DFT results

r2SCAN+D4 run on PtBr2 (space group No. 58) finished: electron DOS mass = 1.60 m_0, minimum CB to CB+1 separation ΔE_min around the CBM = 0.46 eV, electron effective mass in the lightest direction = 0.34 m_0, effective electron mass m_n* in the direction of largest mass = 4.21 m_0, CB to CB+1 separation ΔE at the CBM k-point = 0.74 eV, density of states effective mass of holes m_dh = 1.97 m_0
HSE run on CuCs2HCl6 (space group No. 12) finished: calculated min. direct gap = 1.95 eV
DFT-LDA run on Y2CuAl3 (space group P3m1) finished: ΔE_f = -0.46 eV/atom
isotropic Eliashberg theory in r2SCAN run on BaRu2P2 (space group I4/mmm) finished: isotropic Eliashberg T_c = 0.0 K